Task: estimate the r²SCAN result for Zr3Pd4P2As2 [I-42m].
Answer: CBM effective mass 0.50 m₀

Task: estimate the r²SCAN result for BaZnSe2 (barium zinc selenide) [Pnma].
Answer: CBM effective mass 0.47 m₀

Q: What does LDA give for MgAg2GeS4 [I-4]?
A: The CBM effective mass is 0.17 m₀.

Q: What does rev-vdW-DF2 give for a 2D sheet of TeS2 [C2] (4 ML)?
A: The CBM effective mass is 0.72 m₀.

Q: What does r2SCAN+D3(BJ) give for a 2D sheet of Ga2SnI6 (gallium tin iodide) [R3] (2 ML)?
A: The CBM effective mass is 0.62 m₀.

Q: What does r²SCAN give for Cd2Sn2P3As [C2]?
A: The CBM effective mass is 0.05 m₀.

Q: What does rMS-RPBEl give for Ba3Sr3BiSb2Cl3 [Cm] (remark: doubtful)?
A: The CBM effective mass is 0.45 m₀.

Q: What does optB88-vdW give for MoSSe [R3m]?
A: The CBM effective mass is 0.73 m₀.

Task: estimate the r2SCAN+rVV10 result for Mg2Nb2O7 (magnesium niobium oxide) [C2/m].
Answer: CBM effective mass 1.95 m₀

Task: estimate the SOGGA result for Sr2ScBiO6 [R-3].
Answer: CBM effective mass 0.63 m₀

Q: What does r²SCAN give for Ba2HgAsSb [P21/m] (remark: doubtful)?
A: The CBM effective mass is 0.27 m₀.

Q: What does r²SCAN give for LiRhSe2 (lithium rhodium selenide) [P-3m1] (remark: doubtful)?
A: The CBM effective mass is 0.54 m₀.

Task: estimate the r2SCAN+SOC result for Cd5S2Te3 [Imm2].
Answer: CBM effective mass 0.10 m₀

Task: estimate the HSE result for In3GaSe4Te4 [P1].
Answer: CBM effective mass 0.22 m₀

Task: estimate the HSE result for Ga3B2NP4 [R3m].
Answer: CBM effective mass 0.23 m₀

Task: estimate the HSEsol result for a 2D sheet of GdSI [Pmmn] (1-layer).
Answer: CBM effective mass 0.52 m₀